crystal  space group  case  method  remark  result
Ba3P2O2S6  P-3m1  -  r²SCAN+rVV10  doubtful  hole mass (harmonic mean over directions) 0.758 m_e
RuGa2  Fddd  +1% biaxial strain in the (100) plane  PBEsol  -  volume 14 Å³/atom
Na3LiH4Se4  P1  -  DD-PBE0  -  computed smallest direct gap 5.058 eV
TmBi2O4Br  P4/mmm  under biaxial strain of +0.75% in the (001) plane  r²SCAN  -  net moment 0.2 μB/atom
BaSrLaNbO6  Cm  -  HISS  -  volume 15 Å³/atom
W6IrAl  Pm-3  -  r²SCAN+SOC  -  density of states within about 0.2 eV of the Fermi level 0.702 states/eV per atom
ScGe2TaO8  I-4m2  -  PET-OMat-S (machine-learned potential)  -  volume 12 Å³/atom
NaLiSe  P4/nmm  -  LDA  -  mean electron mass 0.23 m_e